DFT results

| formula | system | theory | remark | result |
|---|---|---|---|---|
| wurtzite AlN with oxygen substituted on 6.25% of anion sites and a compensating cation-vacancy concentration of 2.08% of cation sites | stress-free conditions, Al47N45O3 computational cell, 48 formula units reversing polarization by the lowest-barrier unconstrained path located | r2SCAN | not checked against measurements | switching barrier 80.0 meV per formula unit |
| wurtzite GaN alloyed with La at 8.33% of the cation sites | ε = 0% (biaxial), (0001) film, Ga44La4N48 SQS supercell, collective wurtzite-to-wurtzite inversion via the layered-hexagonal geometry | PBEsol | not checked against measurements | switching barrier 480.2 meV per formula unit; energy of the reversed state relative to the start, with the dopants left in place 1.1 meV per formula unit; spontaneous polarization (half the charge switched along c) 126.0 μC/cm² |
| wurtzite Al0.83Sc0.17N alloyed with Lu at 8.33% of the cation sites | no applied stress, one quasirandom Al36Sc8Lu4N48 supercell, single-domain homogeneous reversal by way of the h-BN-type structure | r2SCAN+rVV10 | not checked against measurements | switching barrier 139.3 meV per formula unit; energy of the reversed state relative to the start, with the dopants left in place 3.9 meV per formula unit; spontaneous polarization (half the charge switched along c) 116.0 μC/cm² |
| wurtzite GaN with Ca on 8.33% of the cation sites and Hf on 8.33% of the cation sites | stress-free, one quasi-random Ga40Ca4Hf4N48 cell, lowest unconstrained path found for polarization reversal in 48 formula units | r2SCAN+rVV10 | not checked against measurements | switching barrier 93.4 meV per formula unit |
| wurtzite GaN with Lu on 33.3% of the cation sites | stress-free, one quasi-random Ga32Lu16N48 cell, uniform polarization reversal through the layered hexagonal structure | HSE06 on r2SCAN+rVV10 geometries | not checked against measurements | switching barrier 246.6 meV per formula unit |
| gadolinium-doped Hf0.5Zr0.5O2 in the polar Pca2_1 phase, Gd on 12.5% of cation sites with compensating V_O on 3.12% of O sites | stress-free, single Hf14Zr14Gd4O62 special quasirandom structure, collective polarization reversal through the Pbcm intermediate with oxygen crossing the cation planes | HSE06 on r2SCAN+rVV10 geometries | not checked against measurements | switching barrier 189.2 meV per formula unit |
| Pca21 Al:HfO2 (6.25% Al on the cation sublattice, 1.56% compensating V_O on the O sublattice, dopants filling adjacent (001) cation planes in sequence) | unstressed, Hf30Al2O63 simulation cell, uniform polarization switching through a tetragonal intermediate structure | PBEsol | not checked against measurements; the tetragonal structure is distorted | switching barrier 67.6 meV per formula unit; energy of the reversed state relative to the start, with the dopants left in place 40.9 meV per formula unit; spontaneous polarization (half the charge switched along c) 47.4 μC/cm² |
| Sc/Ta co-substituted Pca2₁ HfO2 (Sc on 6.25% of cation sites, Ta on 6.25% of cation sites) | stress-free cell, one SQS of composition Hf28Sc2Ta2O64, uniform +P to -P reversal, polar ↔ spacer layers | PBEsol | not checked against measurements | switching barrier 81.3 meV per formula unit; energy of the reversed state relative to the start, with the dopants left in place 1.0 meV per formula unit; spontaneous polarization (half the charge switched along c) 54.7 μC/cm² |